DFT results

## cadmium diarsenide (I4122, tetragonal), substitutional manganese impurity at the cadmium site, 1 in 16
DFT-LDA results
remark: doubtful: it includes the strain energy of another functional's geometry
substitution energy: 1.42 eV

## La3IrPt (C2/m), Fe substituting for Pt, 1 in 6
DFT (r2SCAN) results
substitution energy: 3.82 eV

## SnHgCu2Te4 (I-42m, tetragonal), substitutional phosphorus impurity at the mercury site, 1 in 4
DFT (PBEsol) results
substitution energy: 1.83 eV

## PdSi3P4 (I-42m, tetragonal), substitutional arsenic impurity at the silicon site (site 1 of 2), 1 in 12
rVV10 results
remark: doubtful: it includes the strain energy of another functional's geometry
substitution energy: 1.76 eV

## B20 AlPt, substitutional tin impurity at the platinum site, 1 in 16
DFT (PBEsol) results
substitution energy: 3.55 eV

## Si7CGe6 (R3, rhombohedral), substitutional aluminum impurity at the silicon site (site 3 of 3), 1 in 14
DFT-LDA results
substitution energy: 0.69 eV

## Cs2CaCd2O4 (C2/m), Se substituting for O (6-fold site), 1 in 12
DFT (PBEsol) results
substitution energy: 1.68 eV

## digallium pentatelluride (I4/m, tetragonal), substitutional ruthenium impurity at the gallium site, 1 in 8
hybrid DFT (HSE06) results
remark: doubtful: it includes the strain energy of another functional's geometry
substitution energy: 2.27 eV